{"compound": "2H-WS2", "space_group": "P63/mmc", "system": "neutral S vacancy, 24-atom cell", "method": "rev-vdW-DF2", "mean outward relaxation of the nearest neighbours around the defect [Å]": -0.044, "maximum host-atom displacement Δr_max [Å]": 0.052}
{"compound": "Pt-Al compound Pt2Al3", "space_group": "#164", "system": "neutral missing aluminum atom (6-fold site), 30-atom cell", "method": "PBE", "mean outward relaxation of the nearest neighbours around the defect [Å]": -0.034, "maximum host-atom displacement Δr_max [Å]": 0.040}
{"compound": "sodium lithium cadmium chloride Na2Li4CdCl8", "space_group": "#139", "system": "neutral chlorine-on-lithium antisite, 30-atom cell", "method": "PBE", "mean outward relaxation of the nearest neighbours around the defect [Å]": 0.231, "maximum host-atom displacement Δr_max [Å]": 0.743}
{"compound": "NbMoS2Se2", "space_group": "#187", "system": "neutral missing sulfur atom, 24-atom cell", "method": "r2SCAN+D3(BJ)", "mean outward relaxation of the nearest neighbours around the defect [Å]": 0.159, "maximum host-atom displacement Δr_max [Å]": 0.400}
{"compound": "ordered Ge0.5Si2.5N4", "space_group": "#6", "system": "neutral missing nitrogen atom (site 1 of 8), 28-atom cell", "method": "PBE", "mean outward relaxation of the nearest neighbours around the defect [Å]": -0.081, "maximum host-atom displacement Δr_max [Å]": 0.199}
{"compound": "Na3AlGeSe", "space_group": "#9", "system": "neutral missing sodium atom (6-fold site), 24-atom cell", "method": "PBEsol", "mean outward relaxation of the nearest neighbours around the defect [Å]": 0.043, "maximum host-atom displacement Δr_max [Å]": 0.442}
{"compound": "copper cobalt sulfide", "space_group": "#141", "system": "neutral copper-on-sulfur antisite, 28-atom cell", "method": "PBE", "mean outward relaxation of the nearest neighbours around the defect [Å]": 0.151, "maximum host-atom displacement Δr_max [Å]": 0.389}
{"compound": "K2TaNbO6", "space_group": "P4/mmm", "system": "neutral O vacancy (next to 1 Nb and 1 Ta), 30-atom cell", "method": "LDA", "mean outward relaxation of the nearest neighbours around the defect [Å]": 0.070, "maximum host-atom displacement Δr_max [Å]": 0.109}
{"compound": "magnesium copper oxide Mg3CuO4", "space_group": "#221", "system": "neutral missing copper atom, 32-atom cell", "method": "r2SCAN", "mean outward relaxation of the nearest neighbours around the defect [Å]": 0.176, "maximum host-atom displacement Δr_max [Å]": 0.176}
{"compound": "Ti-Nb-Al compound Ti4Nb3Al9", "space_group": "#123", "system": "neutral missing aluminum atom (next to 8 Al and 4 Ti), 32-atom cell", "method": "r2SCAN", "mean outward relaxation of the nearest neighbours around the defect [Å]": 0.000, "maximum host-atom displacement Δr_max [Å]": 0.054}
{"compound": "wurtzite gallium arsenide", "space_group": "#186", "system": "neutral gallium-on-arsenic antisite, 36-atom cell", "method": "PBEsol", "mean outward relaxation of the nearest neighbours around the defect [Å]": -0.012, "maximum host-atom displacement Δr_max [Å]": 0.062}
{"compound": "hexagonal lanthanum oxide", "system": "neutral missing oxygen atom (4-fold site), under +1.5% of biaxial strain in the (0001) plane, 30-atom cell", "method": "PBEsol", "mean outward relaxation of the nearest neighbours around the defect [Å]": 0.076, "maximum host-atom displacement Δr_max [Å]": 0.092}